Calculated properties

Pd₅Zn₂Si (space group #55) by r2SCAN -> C11 212 GPa, C12 111 GPa, C13 147 GPa, C22 265 GPa, C23 143 GPa, C33 246 GPa
LaY₃Au₄ (space group #166) by r2SCAN -> interband part of Im ε(ω) at a photon energy of 0.5 eV 75, interband part of Im ε(ω) at a photon energy of 0.75 eV 48, interband part of Im ε(ω) at a photon energy of 1 eV 34, interband part of Im ε(ω) at a photon energy of 1.25 eV 16, interband part of Im ε(ω) at a photon energy of 1.5 eV 10, interband part of Im ε(ω) at a photon energy of 2 eV 9.3
YAg₂Zn (space group #63) by r2SCAN -> L* (CIELAB colour) 86, redness (a*) -3, b* 12, chroma (C*ab) 13
Ag₃ZnIn (space group #2) by r2SCAN -> dNN(Ag–Zn) 2.65 Å, dNN(Ag–In) 2.82 Å
EuVSi₂O₇ (space group #5) by r²SCAN+U -> ⟨q_Bader⟩(Eu) 2.04 e, ⟨q_Bader⟩(V) 2.12 e, ⟨q_Bader⟩(Si) 3.32 e, ⟨q_Bader⟩(O) -1.54 e
Li₄Ba₃Sn₈ (space group #12) by r2SCAN -> formation energy per atom -0.59 eV/atom
Co₂Mn₃Ti(PO₄)₆ (space group #1) by r²SCAN+U -> average Bader volume of Co 10.8 Å3, average Bader volume of Mn 7.4 Å3, average Bader volume of Ti 6.7 Å3, average Bader volume of P 2.8 Å3, average Bader volume of O 14.9 Å3
Sr₆Bi₂PN (space group #14) by r²SCAN+rVV10 -> effective mass of electrons 0.14 m₀
IrAs3 (space group Im-3) by r2SCAN -> C11 285 GPa, C12 72.8 GPa, C44 91.9 GPa
Pd₆AuIn (space group #12) by r2SCAN -> bare conduction-electron plasma energy Ep 5.03 eV, lowest principal unscreened plasma frequency 4.59 eV, localised surface plasmon Q factor (−ε1/ε2) for 633 nm light 0.53, opaque-surface solar absorptance α_sol 34 %, daylight transmittance of a 10 nm film 27 %, energy width ΔE of the hyperbolic window 0.00 eV
YPdZn (space group #62) by r2SCAN -> ⟨q_Bader⟩(Y) 1.68 e, ⟨q_Bader⟩(Pd) -1.47 e, ⟨q_Bader⟩(Zn) -0.22 e
BaSrAg2H6 (space group C2/c) by r2SCAN -> formation energy per atom -0.33 eV/atom
HfPdGe (space group P-62m) by r2SCAN -> ratio of absorption cross-section to particle volume for a small sphere suspended in water at wavelengths of 400 to 700 nm 12 μm²/μm³, ratio of absorption cross-section to particle volume for a small sphere suspended in water at wavelengths of 700 to 1350 nm 5.1 μm²/μm³
Nb₄GaAlC₂ (space group #187) by r2SCAN -> magnitude of the Al quadrupole coupling constant 14.8 MHz, maximum aluminum nuclear quadrupole resonance (NQR) frequency 4.43 MHz, C-site Vzz 0.13 ×10²¹ V/m², asymmetry parameter η of the C EFG tensor 0.00
Co₂Ni₅Pd₂ (space group #12) by r2SCAN -> saturation magnetization 0.90 T, spin polarization at EF -72 %
Bi₂PoO₄Se (space group #123) by r2SCAN -> formation energy per atom -1.04 eV/atom